Calculated properties

Formula  Case  Theory  Remark  Result
Si• dangling bond, back-bonded to C, C and O, near the SiO2/3C-SiC(001) interface  0.7 Å into the 3C-SiC from interface 1, total charge 0, reaction: Si• + H2 → Si-H + H  HISS + transition-state theory with a kT/h prefactor  one path at one site in one model; the same calculation in HSE06 missed its lab check  log10 of the zero-point-energy-corrected forward reaction frequency in Hz (s⁻¹) at 125 °C 5.7; log10 of the zero-point-energy-corrected forward reaction frequency in Hz (s⁻¹) at 400 °C 8.9
threefold-coordinated Si atom with one dangling bond and three Si neighbours, near the interface between HfSiO4 and Si(001)  0.6 Å into the Si from interface 1, the upper (001) face of Si against HfSiO4, total charge 0, reaction: Si-H → H in one of that atom's back bonds  RPBE + transition-state theory with a kT/h prefactor  one path at one site in one model; the same calculation in HSE06 missed its lab check  log10 of the zero-point-energy-corrected forward reaction frequency in Hz (s⁻¹) at 125 °C -7.0; log10 of the zero-point-energy-corrected forward reaction frequency in Hz (s⁻¹) at 400 °C 1.3
near-interface Ge dangling-bond defect backed by one Ge and two Si at SiO2 on relaxed Si0.5Ge0.5(001)  0.5 Å into the Si0.5Ge0.5 from interface 2, total charge 0, reaction: Ge• + HCl → Ge-Cl + H  HSE06 + transition-state theory with a kT/h prefactor  one path at one site in one model; a route with other bond changes is lower; the released atom ends up bonded, not free; not checked against measurements  log10 of the zero-point-energy-corrected forward reaction frequency in Hz (s⁻¹) at 125 °C 6.7; log10 of the zero-point-energy-corrected forward reaction frequency in Hz (s⁻¹) at 400 °C 9.5; log10 kr (s⁻¹, ZPE-corrected, T = 125 °C) -0.9; log10 kr (s⁻¹, ZPE-corrected, T = 400 °C) 5.0